DFT results

Crystal, Space group, System, Theory, Lattice parameter a [Å], c-axis length [Å], Density [g/cm³], Mean nearest-neighbor separation [Å], "⟨d_NN⟩ (Sn site, 12-fold coordination) [Å]"
tetragonal O6SbSn2Ta, P4/mmm, at p = 8 GPa, DFT-PBE, 4.080, 8.222, 7.719, 2.181, 2.893